First-principles data

Compound; Case; Method; Remark; Zn 1s binding energy shift in the initial-state approximation, relative to the Zn mean in the pristine film [eV]; Zn 1s BE shift (initial state only, same atom, defective minus pristine) [eV]
amorphous-phase InGaZnO4; "Zn atom (bonded to 4 O; 3.85 Å from the defect) at an O vacancy holding one H (charge -1; as H on metal; the missing O was bonded to 3 In and 1 Zn; nearest metals In at 2.1 Å, Zn at 2.3 Å, In at 2.5 Å, In at 2.8 Å and Ga at 3.0 Å)"; r²SCAN; "not checked against measurements; a learned potential made the glass; it may ionize in a larger cell; metals trap two of the electrons, and in HSE06 such forms are almost never as stable as charge +1; includes a lasting rearrangement of the glass; without the cell's charged background, about 0.2 eV higher per unit of positive charge; with the core hole its sign may differ"; -0.10; -0.06
amorphous In-Ga-Zn oxide (In:Ga:Zn = 2:1:2); "Zn atom (bonded to 4 O; 3.60 Å from the defect) at an O vacancy holding one H (charge +1; as H on metal; the missing O was bonded to 2 In and 2 Zn; nearest metals In at 2.1 Å, In at 2.3 Å, Zn at 2.5 Å, Zn at 3.1 Å and In at 3.7 Å)"; r²SCAN; "not checked against measurements; a learned potential made the glass; without the cell's charged background, about 0.2 eV higher per unit of positive charge; with the core hole its sign may differ"; -0.54; -0.09
a-In–Ga–Zn–O with cation ratio In:Ga:Zn = 5:1:3; "Zn atom (bonded to 4 O; 3.72 Å from the defect) at interstitial H (charge -1; as H on metal; nearest metals In at 1.8 Å, Zn at 1.9 Å, In at 2.3 Å, Ga at 2.5 Å and Zn at 3.4 Å)"; r²SCAN; "not checked against measurements; a learned potential made the glass; usually not the lowest form at this charge; without the cell's charged background, about 0.2 eV higher per unit of positive charge; with the core hole its sign may differ"; -0.11; -0.20
a-In–Ga–Zn–O with cation ratio In:Ga:Zn = 3:1:2; "Zn atom (bonded to 5 O; to 3 O without the defect; 2.31 Å from the defect) at interstitial H (charge +1; as a hydroxyl; nearest metals Zn at 2.3 Å, Zn at 2.3 Å, In at 2.6 Å, In at 2.9 Å and In at 3.0 Å)"; r²SCAN; "not checked against measurements; a learned potential made the glass; without the cell's charged background, about 0.2 eV higher per unit of positive charge; with the core hole its sign may differ"; 0.57; -0.16
amorphous ternary oxide containing indium and zinc in a mole ratio of 1 to 5; "Zn atom (bonded to 4 O; 3.10 Å from the defect) at interstitial H (charge -1; as a hydroxyl; nearest metals Zn at 2.4 Å, Zn at 2.4 Å, Zn at 2.6 Å, Zn at 2.8 Å and Zn at 2.9 Å)"; r²SCAN; "not checked against measurements; a learned potential made the glass; it may ionize in a larger cell; metals trap two of the electrons, and in HSE06 such forms are almost never as stable as charge +1; includes a lasting rearrangement of the glass; without the cell's charged background, about 0.2 eV higher per unit of positive charge; with the core hole its sign may differ"; -0.16; 0.12
amorphous ternary oxide containing indium and zinc in a mole ratio of 1 to 3; "Zn atom (bonded to 5 O; 3.78 Å from the defect) at interstitial H (charge -1; as a hydroxyl; nearest metals Zn at 2.2 Å, Zn at 2.3 Å, Zn at 2.4 Å, Zn at 2.6 Å and In at 2.8 Å)"; r²SCAN; "not checked against measurements; a learned potential made the glass; it may ionize in a larger cell; metals trap two of the electrons, and in HSE06 such forms are almost never as stable as charge +1; without the cell's charged background, about 0.2 eV higher per unit of positive charge; with the core hole its sign may differ"; 0.25; -0.05
a-In–Ga–Zn–O with cation ratio In:Ga:Zn = 3:1:1; "Zn atom (bonded to 4 O; 2.57 Å from the defect) at an O vacancy holding one H (charge +1; as H on metal; the missing O was bonded to 2 In, 1 Ga and 1 Zn; nearest metals Ga at 1.9 Å, In at 2.4 Å, In at 2.5 Å, Zn at 2.6 Å and In at 3.4 Å)"; r²SCAN; "not checked against measurements; a learned potential made the glass; without the cell's charged background, about 0.2 eV higher per unit of positive charge; with the core hole its sign may differ"; 0.11; 0.06
amorphous ternary oxide containing indium and zinc in a mole ratio of 1 to 2; "Zn atom (bonded to 5 O; 2.94 Å from the defect) at an O vacancy holding two H (charge 0; as two H on metals; the missing O was bonded to 2 In and 2 Zn; nearest metals Zn at 1.9 Å, In at 2.1 Å, In at 2.2 Å, Zn at 3.0 Å and Zn at 3.3 Å)"; r²SCAN; "not checked against measurements; a learned potential made the glass; with the core hole its sign may differ"; 0.01; 0.02
amorphous ternary oxide containing indium and zinc in a mole ratio of 5 to 1; "Zn atom (bonded to 4 O; 3.73 Å from the defect) at an O vacancy holding two H (charge 0; as two H on metals; the missing O was bonded to 3 In; nearest metals In at 2.0 Å, In at 2.1 Å, In at 2.3 Å, In at 2.8 Å and In at 3.3 Å)"; r²SCAN; "not checked against measurements; a learned potential made the glass; with the core hole its sign may differ"; 0.08; 0.06
a-In–Ga–Zn–O with cation ratio In:Ga:Zn = 1:1:4; "Zn atom (bonded to 4 O; 3.88 Å from the defect) at interstitial H (charge -1; as H on metal; nearest metals Zn at 1.7 Å, Zn at 1.7 Å, In at 2.8 Å, Ga at 3.0 Å and Zn at 3.4 Å)"; r²SCAN; "not checked against measurements; a learned potential made the glass; usually not the lowest form at this charge; without the cell's charged background, about 0.2 eV higher per unit of positive charge; with the core hole its sign may differ"; -0.12; -0.03
a-In–Ga–Zn–O with cation ratio In:Ga:Zn = 1:3:2; "Zn atom (bonded to 5 O; 2.52 Å from the defect) at interstitial H (charge +1; as a hydroxyl; nearest metals Ga at 2.4 Å, Zn at 2.5 Å, Zn at 2.8 Å, Zn at 2.9 Å and Zn at 2.9 Å)"; r²SCAN; "not checked against measurements; a learned potential made the glass; without the cell's charged background, about 0.2 eV higher per unit of positive charge; with the core hole its sign may differ"; 0.20; -0.02
a-In–Ga–Zn–O with cation ratio In:Ga:Zn = 5:1:6; "Zn atom (bonded to 4 O; 3.44 Å from the defect) at interstitial H (charge -1; as H on metal; nearest metals In at 1.8 Å, Zn at 2.2 Å, Zn at 2.5 Å, Zn at 3.2 Å and In at 3.3 Å)"; r²SCAN; "not checked against measurements; a learned potential made the glass; usually not the lowest form at this charge; without the cell's charged background, about 0.2 eV higher per unit of positive charge; with the core hole its sign may differ"; 0.47; 0.25
a-In–Ga–Zn–O with cation ratio In:Ga:Zn = 1:3:6; "Zn atom (bonded to 4 O; 3.07 Å from the defect) at interstitial H (charge +1; as a hydroxyl; nearest metals Zn at 2.4 Å, Zn at 2.5 Å, Zn at 2.7 Å, Ga at 2.9 Å and In at 2.9 Å)"; r²SCAN; "not checked against measurements; a learned potential made the glass; without the cell's charged background, about 0.2 eV higher per unit of positive charge; with the core hole its sign may differ"; 0.10; 0.04
a-In–Ga–Zn–O with cation ratio In:Ga:Zn = 4:1:1; "Zn atom (bonded to 4 O; 2.18 Å from the defect) at interstitial H (charge +1; as a hydroxyl; nearest metals Zn at 2.2 Å, Zn at 2.3 Å, In at 2.7 Å, In at 2.7 Å and In at 2.8 Å)"; r²SCAN; "not checked against measurements; a learned potential made the glass; includes a lasting rearrangement of the glass; without the cell's charged background, about 0.2 eV higher per unit of positive charge; with the core hole its sign may differ"; -0.13; 0.04